NaAg4Br5 in I4/mmm, +1.6% biaxial strain in the (001) plane by DD-RSH-CAM -> calculated minimum vertical band gap 4.548 eV
Mg4GeSe5 in I4/m by HSEsol -> m_e* 0.15 m₀
BaY2O4 in Fd-3m, +2.25% biaxial strain in the (110) plane by r²SCAN -> elastic strain energy 9.002 meV per atom, average in-plane stress (tensile positive) 3.817 GPa
Ge3ScGaTe6 in R3m by HSE -> calculated E_gap 0.0 eV